According to DFT-PBEsol, the (10-10) surface of V4Au2CN (P-3m1) (10.1 Å film) has a D(E) averaged from about 0.2 eV below to about 0.2 eV above E_F of 0.862 states/eV per atom.

According to DFT (r2SCAN), the (010) surface of Sc6Se2S3 (C2/m) (16.4 Å film) has a D(E) averaged from about 0.2 eV below to about 0.2 eV above E_F of 0.554 states/eV per atom.

According to DFT (r2SCAN), a (100)-oriented film of CoAu2Zn5 (around 8 Å in thickness, indices relative to the ordered structure's axes) has a D(E) averaged from about 0.2 eV below to about 0.2 eV above E_F of 0.341 states/eV per atom.

At the hybrid DFT (HSE06) level, a (001)-oriented film of Ba4PtP (approximately 10 Å thick, indexed in the ordered unit cell, with Pd on the outermost Pt sites) shows a D(E) averaged from about 0.2 eV below to about 0.2 eV above E_F of 0.699 states/eV per atom.

At the DFT (r2SCAN) level, the Mg2Rh2Al (100) surface (P4/mbm) (d_slab = 12.6 Å) shows a D(E) averaged from about 0.2 eV below to about 0.2 eV above E_F of 0.387 states/eV per atom.

According to HISS, the (11-20) surface of Pd2CuIn (P3m1) (5.8 Å film) has a D(E) averaged from about 0.2 eV below to about 0.2 eV above E_F of 0.334 states/eV per atom.

According to HSEsol, MgAgBi (F-43m) has a D(E) averaged from about 0.2 eV below to about 0.2 eV above E_F of 0.168 states/eV per atom and an average Fermi velocity of 8.809 10⁵ m/s.

At the hybrid DFT (HSE06) level, the CaLa3Pt2 (110) surface (Pmc2_1) (d_slab = 8.6 Å) shows a D(E) averaged from about 0.2 eV below to about 0.2 eV above E_F of 0.700 states/eV per atom.